We ran r²SCAN on TiFe$_{40}$Zn$_{7}$ in Cm (remark: the magnetic order is undecided) and found that its largest atomic moment is 2.87 μB, its magnetisation is 2.09 T, its size of the spin polarisation at Fermi level is 53 % and its lead of parallel spins over the best other order is 2 meV per magnetic atom.
When HfSc<sub>22</sub>EuTe<sub>12</sub>Se<sub>24</sub> in Pmm2 is calculated with r2SCAN+rVV10 (remark: the magnetic order is undecided), the largest atomic moment is 6.67 μB, the magnetisation is 0.05 T and the lead of parallel spins over the best other order is 0.0 meV per magnetic atom.
We ran r²SCAN on La$_{15}$TcO$_{16}$Se$_{4}$S$_{8}$ in Pm (remark: the magnetic order is undecided) and found that its largest atomic moment is 2.22 μB, its magnetisation is 0.05 T and its lead of parallel spins over the best other order is -1 meV per magnetic atom.
When ScNi3 in Pmc21 is calculated with r²SCAN (remark: the magnetic order is undecided), the largest atomic moment is 0.50 μB, the magnetisation is 0.14 T, the size of the spin polarisation at Fermi level is 30 % and the lead of parallel spins over the best other order is 3 meV per magnetic atom.
When Zr$_{3}$AuGa in Pmc2$_{1}$ is calculated with r²SCAN, the largest atomic moment is 0.50 μB, the magnetisation is 0.00 T, the size of the spin polarisation at Fermi level is 0.00 % and the lead of parallel spins over the best other order is -11 meV per magnetic atom.
We ran r2SCAN+rVV10 on VAs in P6$_{3}$/mmc and found that its largest atomic moment is 1.53 μB, its magnetisation is 0.00 T, its size of the spin polarisation at Fermi level is 0.00 % and its lead of parallel spins over the best other order is -94 meV per magnetic atom.
We ran r²SCAN on NaCo3GeO8 in R-3m (remark: the magnetic order is undecided) and found that its largest atomic moment is 0.53 μB, its magnetisation is 0.15 T, its size of the spin polarisation at Fermi level is 100 % and its lead of parallel spins over the best other order is 0.0 meV per magnetic atom.
When Cs$_{2}$Ba$_{25}$Ti$_{2}$O$_{28}$ in I4mm is calculated with r2SCAN+rVV10 (remark: the magnetic order is undecided), the largest atomic moment is 0.17 μB, the magnetisation is 0.01 T and the size of the spin polarisation at Fermi level is 3 %.